{"compound": "rubidium scandium telluride (RbSc₅Te₈)", "space_group": "C2/m", "method": "HSE06 hybrid DFT", "theoretical direct gap E_g^dir [eV]": 1.17, "theoretical band-gap energy (incl. SOC) [eV]": 0.70, "theoretical minimum direct band gap with spin-orbit coupling [eV]": 0.90}
{"compound": "Na₃Ba₃As₂P", "space_group": "P6̄2m", "method": "HSE06 hybrid DFT", "theoretical direct gap E_g^dir [eV]": 1.42, "theoretical band-gap energy (incl. SOC) [eV]": 1.40}